Formula, Symmetry, Functional, Result
Sr₃Ta₂VO₉, P3̄m1, r2SCAN+U shifted to the HSE06 gap, n(E ⊥ c) at 589 nm 3.49; real part of the refractive index for E ∥ c at 589 nm 4.22
langasite-type Pb₃Mn₃(TeO₆)(PO₄)₂, -, r2SCAN+U, magnetic polarization J 0.17 T